compound & space group & case & method & remark & result & expt. \\
\hline
CdBe4S3Se2 & R3m & (11-20) surface, 7.2 Å film & r2SCAN & - & γ_surf 0.4 J/m² & - \\
gold & - & (111) thin film, about 7 Å thick, with Cu for the outermost Au & RPBE & - & WF 4.4 eV & - \\
ordered Ge0.75Si0.25 & R-3m, #166 & Al atom occupying a Si lattice site (AlSi), 1 in 8 & r2SCAN & - & calculated largest energy gap near the Fermi level 0.381 eV; calculated HOMO-LUMO gap 0.000 eV & - \\
ordered In0.125Ga0.875Se & Pm, #6 & Cl atom occupying a Se lattice site (ClSe) (site 8 of 8), 6.25% Cl & PBE+D3(BJ) & doubtful: the moment doesn't fit the electron count, so bands are partly filled on this k-mesh & total magnetic moment per cell 0.778 Bohr magnetons; maximum atom-resolved spin moment 0.088 Bohr magnetons & - \\
MnFePBr & Pmm2, #25 & 2D sheet, 3 layers & LDA & - & calculated band gap 0.0 eV & - \\
orthorhombic tantalum(V) nitride(001) & - & 10.2 Å film & WC & - & γ_surf 1.9 J/m² & - \\
Hf3Ge2 & P4/mbm, #127 & - & PBE & - & a 7.175 Å; c-axis lattice parameter 3.701 Å; ρ_calc 11.87 g/cc; mean nearest-neighbor separation 2.722 Å; shortest nearest-neighbor distance 2.661 Å & a = 7.06, c = 3.72 Å (U3Si2 type) \\
SrAl2Si2 & P-3m1, #164 & Cd atom occupying an Al lattice site (CdAl), 1 in 12 & PET-MAD-S 1.6 (machine-learned potential) & - & substitution energy E_sub 0.6 eV & - \\
RuCoAl(100) & I4mm, #107 & 4.3 Å film & PBEsol & doubtful & electronic density of states near the Fermi level (within about 0.2 eV) 1.370 states/eV per atom; spin polarization P close to the Fermi level -12.07 % & - \\
ordered ZnSe0.5Te0.5(11-20) & P3m1, #156 & 6.1 Å film & HSE06@PBE & - & calculated smallest direct gap 3.075 eV & bulk ZnSe0.5Te0.5 (alloy, F-43m): band gap = 2.12 eV \\
rutile germanium dioxide(110) & P42/mnm, #136 & 15.6 Å film & PBEsol & - & conduction band minimum below the vacuum level 6.4 eV & - \\
rock-salt titanium nitride(001) & - & 6.3 Å film & PBE & - & WF 2.7 eV & TiN (Fm-3m): work function = 4.7 eV \\
VW2NbS8 & Pmm2, #25 & As atom occupying a S lattice site (As_S) (next to 2 Nb and 1 W), 12.5% As & PBE+D3(BJ) & - & a 3.123 Å; cell length b 12.09 Å; c-axis lattice parameter 5.563 Å; average distance from the dopant site to its 3 nearest neighbors 2.678 Å; ΔV_atom/V_atom 0.263 % & - \\
Si3C2Ge & Imm2 & (100) surface, 4.8 Å film & PBEsol & - & γ_surf 1.8 J/m² & - \\
CsErSe3S & Aem2, #39 & - & MACE-MPA-0 (machine-learned potential) & not the ground state & Voigt–Reuss–Hill shear modulus 17.65 GPa; VRH-averaged elastic modulus E 45.91 GPa; maximum zone-centre phonon frequency ω_max of the modelled cell 316.4 cm⁻¹; formation energy referenced to the P4/nbm phases of CsErSe4 and CsErS4 19.10 meV atom⁻¹; Poisson's ratio (Voigt–Reuss–Hill average) 0.301; speed of sound (longitudinal, polycrystalline) 3.367 km/s & - \\
SnSiGeC & R3m, #160 & - & r2SCAN & doubtful: it includes the strain energy of another functional's geometry & formation energy referenced to the R3m phases of SnSiGe2 and SnSiC2 124.5 meV atom⁻¹ & - \\
monoclinic Ba2BiTaO6(010) & - & 6.1 Å film & r2SCAN & - & γ_surf 0.5 J/m² & - \\
CoNiB2(010) & Pmc21, #26 & 11.7 Å film & PBE & - & mean nearest-neighbor separation 1.917 Å; film thickness (nucleus to nucleus) 10.53 Å; shortest nearest-neighbor distance 1.662 Å & - \\
B2 YCu(110) & - & 7.3 Å film & r2SCAN & - & electronic density of states near the Fermi level (within about 0.2 eV) 0.812 states/eV per atom & - \\
TaWSe2Te2 & P3m1 & I substituting for Te (next to 3 W), 12.5% I & LDA & - & electronic density of states near the Fermi level (within about 0.4 eV) 0.450 states/eV per atom & - \\
ordered In0.5Al0.5P0.5As0.5 & Pm, #6 & neutral native Al interstitial (Al_i), 24-atom cell, from the pure elements & r2SCAN & doubtful & formation energy 3.6 eV & - \\
ordered PbS0.5Se0.5 & - & 2D sheet & PBEsol & - & a 4.249 Å; cell length b 4.258 Å; mean nearest-neighbor separation 2.726 Å; z_max − z_min of the atomic positions 2.778 Å; average bond length from Pb to its 3 closest atoms 2.882 Å & - \\
Ca3BN3(110) & P4/mmm, #123 & 10.0 Å film & HSE06@PBE & - & calculated band gap 1.7 eV & - \\
HfTiN & Cmmm, #65 & - & PBE & without LO-TO splitting & maximum zone-center phonon frequency (no LO-TO splitting) 587 cm⁻¹ & - \\